Task: estimate the r2SCAN result for Pd3AuO6 (Cmmm).
Answer: electric field gradient V_zz at Au -19.9 ×10²¹ V/m², EFG asymmetry parameter η at the Au site 0.48, modulus of the gold nuclear quadrupole coupling e²Qq/h 263 MHz and maximum gold nuclear quadrupole resonance (NQR) frequency 137 MHz

Task: estimate the r2SCAN result for Ba8Mg2Ag (C2/m).
Answer: atomic volume 49.7 Å³ per atom

Q: What does r2SCAN give for NiPd14Au (Amm2)?
A: The modulus of the gold nuclear quadrupole coupling e²Qq/h is 68.2 MHz and the maximum gold nuclear quadrupole resonance (NQR) frequency is 36.1 MHz.

Q: What does r²SCAN with hybrid band edges give for the AlNbO4/single-layer WSe2 interface (remark: a learned potential made the glass; this method failed its lab check)?
A: The conduction band discontinuity (AlNbO4 relative to WSe2) is 0.087 eV.

Task: estimate the r2SCAN result for Y3MgAgAu2Al2 (Amm2).
Answer: electric field gradient V_zz at Au 23.9 ×10²¹ V/m² and EFG asymmetry parameter η at the Au site 0.27

Q: What does r2SCAN give for Sc4Ir2Al (R-3m)?
A: The electric field gradient V_zz at Ir is 6.25 ×10²¹ V/m², the EFG asymmetry parameter η at the Ir site is 0.00, the modulus of the iridium nuclear quadrupole coupling e²Qq/h is 123 MHz and the maximum iridium nuclear quadrupole resonance (NQR) frequency is 61.6 MHz.

Q: What does r²SCAN+U+rVV10 give for Cs2Fe2Br7 (Cm)?
A: The m*_DOS (electrons) is 17 m0, the N_c at 300 K is 1.7e+21 cm⁻³, the energy offset of the next same-spin conduction band is 0.23 eV, the hole DOS effective mass is 18 m0, the effective DOS N_v (T = 300 K) is 2e+21 cm⁻³ and the separation of the two highest valence bands in the VBM spin channel is 0.47 eV.

Q: What does r²SCAN+rVV10 give for Cs3Er3US8 (R-3m) (remark: 4f levels left out)?
A: The formation energy with SOC is -2.102 eV per atom.